{"formula": "Na5Co7F24", "sg": "P-1", "xc": "r2SCAN+U", "formation energy [eV atom⁻¹]": -2.44}
{"formula": "Mg4Sb2Te", "sg": "Fd-3m", "xc": "DFT-PBE", "formation energy [eV atom⁻¹]": -0.45}
{"formula": "Lu2HfO5", "sg": "C2/c", "xc": "DFT-r2SCAN", "formation energy [eV atom⁻¹]": -3.80}
{"formula": "Li2CaAmH6", "sg": "Fm-3m", "xc": "DFT-r2SCAN", "volume [Å³ per atom]": 9.8}
{"formula": "CsV3Te3", "sg": "P-1", "xc": "r2SCAN+rVV10", "magnetization M [Bohr magnetons per atom]": 0.00}
{"formula": "MnRuOs3", "sg": "P2/m", "xc": "DFT-r2SCAN", "volume [Å³ per atom]": 13.8}
{"formula": "AgTaCl7", "sg": "P-1", "xc": "DFT-r2SCAN", "formation energy [eV atom⁻¹]": -1.21}
{"formula": "rock-salt CsF", "sg": "Fm-3m", "xc": "r2SCANh", "magnetization M [Bohr magnetons per atom]": 0.00}